Task: estimate the r²SCAN result for Si: silicon with 2 B, 1 F and 1 H added, and 1 Si removed, in charge state −1, structure 3e340c.
Answer: energy from the start -1.78 eV